Calculated properties

Calculations on La3AuS6 in P-1 with DFT (PBEsol) yield a lowest Γ-point phonon frequency excluding acoustic modes (imaginary reported as negative) of 35.89 cm-1.